HSE06 predicts that ZrCu4ZnAl2 (space group P4/mmm) has a formation energy of -0.2 eV per atom.

r2SCAN predicts that LaPtAl4Ge2 (space group R-3m) has a formation energy of -0.8 eV per atom.